CLi in No. 71, ε$_{biax}$ = -2.25% in the (100) plane, all other strains zero by LDA → energy difference ΔE with respect to the unstrained lattice 5.855 meV atom⁻¹, direction-averaged in-plane stress σ$_{ip}$ (positive for tension) -3.885 GPa
Cu2SnS3 in Cc, -1% biaxial strain in the (001) plane by PET-OMat-S (machine-learned potential) → energy difference ΔE with respect to the unstrained lattice 1.577 meV atom⁻¹, direction-averaged in-plane stress σ$_{ip}$ (positive for tension) -1.236 GPa
ScGaGeSiO7 in P1, -1% biaxial strain in the (001) plane by MACE-MPA-0 (machine-learned potential) → energy difference ΔE with respect to the unstrained lattice 1.666 meV atom⁻¹, direction-averaged in-plane stress σ$_{ip}$ (positive for tension) -2.303 GPa
AlBiSb$_{2}$Te$_{6}$ in No. 160, ε$_{biax}$ = +2.4% in the (0001) plane, all other strains zero by rev-vdW-DF2 → energy difference ΔE with respect to the unstrained lattice 9.599 meV atom⁻¹, direction-averaged in-plane stress σ$_{ip}$ (positive for tension) 1.930 GPa
CoGe$_{2}$Ni in No. 26, under biaxial strain of -2% in the (100) plane by CHGNet 0.3.0 (machine-learned potential) → energy difference ΔE with respect to the unstrained lattice 2.540 meV atom⁻¹, direction-averaged in-plane stress σ$_{ip}$ (positive for tension) -1.471 GPa
ordered Ge$_{1.5}$Si$_{1.5}$N$_{4}$ in No. 5, under biaxial strain of -1% in the (010) plane by PBE → energy difference ΔE with respect to the unstrained lattice 2.128 meV atom⁻¹, direction-averaged in-plane stress σ$_{ip}$ (positive for tension) -3.064 GPa
Al$_{2}$AsGa$_{2}$N$_{3}$ in No. 156, shear strain of +2.4% between the [0001] and [1-100] directions by SevenNet-0 (machine-learned potential) → energy difference ΔE with respect to the unstrained lattice 0.835 meV atom⁻¹, shear stress σ$_{s}$ 0.829 GPa
In2AlP2Sb in I-4m2, +1.5% biaxial strain in the (001) plane, other dimensions held by PBE → energy difference ΔE with respect to the unstrained lattice 4.526 meV atom⁻¹, direction-averaged in-plane stress σ$_{ip}$ (positive for tension) 1.772 GPa
2H-AlCuO$_{2}$, under biaxial strain of +2% in the (0001) plane by CHGNet 0.3.0 (machine-learned potential) → energy difference ΔE with respect to the unstrained lattice 6.135 meV atom⁻¹, direction-averaged in-plane stress σ$_{ip}$ (positive for tension) 4.699 GPa
AlCuNi$_{6}$ in No. 123, shear strain of +1.8% between the [001] and [110] directions by EAM (force field) → energy difference ΔE with respect to the unstrained lattice 1.054 meV atom⁻¹, shear stress σ$_{s}$ 1.620 GPa
AgCo$_{2}$Pd in No. 187, +0.8% axial strain in the [1-100] direction by MACE-MPA-0 (machine-learned potential) → energy difference ΔE with respect to the unstrained lattice 0.481 meV atom⁻¹, applied uniaxial stress (σ > 0 for tension) 1.371 GPa
SnSiGeO6 in P1, -1.5% biaxial strain in the (001) plane by PET-OMat-S (machine-learned potential) → energy difference ΔE with respect to the unstrained lattice 1.183 meV atom⁻¹, direction-averaged in-plane stress σ$_{ip}$ (positive for tension) -0.849 GPa
MoSeTe, 2D sheet, +0.75% in-plane uniaxial strain perpendicular to the shortest lattice vector by Stillinger-Weber (force field) → energy difference ΔE with respect to the unstrained lattice 0.530 meV atom⁻¹, uniaxial stress as force per unit width (positive for tension) 0.660 N/m
CO$_{8}$SiSn$_{2}$ in No. 5, under biaxial strain of +1% in the (100) plane by PBE → energy difference ΔE with respect to the unstrained lattice 0.179 meV atom⁻¹, direction-averaged in-plane stress σ$_{ip}$ (positive for tension) 0.436 GPa
GeN$_{4}$Si$_{2}$ in No. 11, ε$_{biax}$ = -3% in the (001) plane, all other strains zero by GFN1-xTB (tight binding) → energy difference ΔE with respect to the unstrained lattice 27.96 meV atom⁻¹, direction-averaged in-plane stress σ$_{ip}$ (positive for tension) -13.45 GPa
Cd$_{5}$S$_{3}$Se$_{3}$Zn in No. 156, under biaxial strain of -1% in the (0001) plane by PBE+D4 → energy difference ΔE with respect to the unstrained lattice 1.351 meV atom⁻¹, direction-averaged in-plane stress σ$_{ip}$ (positive for tension) -0.824 GPa
Cd$_{5}$PbS$_{3}$Se$_{3}$ in No. 8, shear strain of +1.5% between the [100] and [010] directions by SevenNet-0+D3(BJ) (machine-learned potential) → energy difference ΔE with respect to the unstrained lattice 0.076 meV atom⁻¹, shear stress σ$_{s}$ 0.067 GPa
MgO$_{6}$Zn$_{5}$ in No. 146, under biaxial strain of +2% in the (0001) plane by rigid-ion Morse (force field) → energy difference ΔE with respect to the unstrained lattice 4.382 meV atom⁻¹, direction-averaged in-plane stress σ$_{ip}$ (positive for tension) 2.776 GPa
klockmannite CuSe, ε$_{biax}$ = +3% in the (0001) plane, all other strains zero by PET-MAD-S 1.6 (machine-learned potential) → energy difference ΔE with respect to the unstrained lattice 20.77 meV atom⁻¹, direction-averaged in-plane stress σ$_{ip}$ (positive for tension) 5.142 GPa
Cu$_{3}$Ni$_{3}$Sn$_{2}$ in No. 6, ε = +1.5% along [001], all other strain components zero by MACE-MPA-0 (machine-learned potential) → energy difference ΔE with respect to the unstrained lattice 1.690 meV atom⁻¹, applied uniaxial stress (σ > 0 for tension) 2.571 GPa
KLaO$_{6}$Ru$_{2}$ in No. 123, under biaxial strain of -1% in the (100) plane by SevenNet-l3i5 (machine-learned potential) → energy difference ΔE with respect to the unstrained lattice 2.473 meV atom⁻¹, direction-averaged in-plane stress σ$_{ip}$ (positive for tension) -3.139 GPa
zinc-blende CdTe, +1.2% axial strain in the [111] direction by bond-order (force field) → energy difference ΔE with respect to the unstrained lattice 0.769 meV atom⁻¹, applied uniaxial stress (σ > 0 for tension) 0.606 GPa
GaN$_{8}$Sc$_{4}$Y$_{3}$ in No. 47, +1% axial strain in the [100] direction by PET-MAD-S 1.6 (machine-learned potential) → energy difference ΔE with respect to the unstrained lattice 1.195 meV atom⁻¹, applied uniaxial stress (σ > 0 for tension) 3.043 GPa
CsAgO in I4/mmm, +0.75% uniaxial strain along [100] by PBEsol → energy difference ΔE with respect to the unstrained lattice 0.111 meV atom⁻¹, applied uniaxial stress (σ > 0 for tension) 0.233 GPa